compound; space group; system; theory; remark; γ_surf [J/m2]
trigonal Te; P3121; (0001) surface, 6.0 Å film; WC; -; 0.22
KYS2(11-20) slab; #166; 6.1 Å thin film; r2SCAN+D3(BJ); -; 0.98
Fe2P-type Pd2Si(10-10) slab; -; 11.2 Å thin film; DFT-PBEsol; -; 1.73
BiS2(001) slab; #12; 22.0 Å thin film; DFT (r2SCAN); -; 0.16
CaAl2Si2(11-20) slab; #164; 4.1 Å thin film; PET-OMAD-S (machine-learned potential); -; 0.97
ordered Sr0.5Ca0.5Te(110) slab; #123; 9.7 Å thin film; DFT (LDA); doubtful: it includes the strain energy of another functional's geometry; 0.40
Ni3Sn(100) slab; #59; 6.3 Å thin film; DFT-PBE; doubtful: it includes the strain energy of another functional's geometry; 1.27
ordered Hf0.5Ti0.5O2(001) slab; #13; 7.7 Å thin film; revPBE; doubtful: it includes the strain energy of another functional's geometry; 0.96
Ni3Sn2Bi2(001) slab; #12; 5.2 Å thin film; PET-OMat-S (machine-learned potential); -; 0.52
TiCoNi2Al2; Amm2; (010) surface, 4.1 Å film; DFT-PBEsol; -; 1.98
L10 PtZn(110) slab; #123; 6.1 Å thin film; DFT-PBE; -; 1.49
PtAg3Cu4(11-20) slab; #160; 6.8 Å thin film; DFT (LDA); doubtful: it includes the strain energy of another functional's geometry; 1.87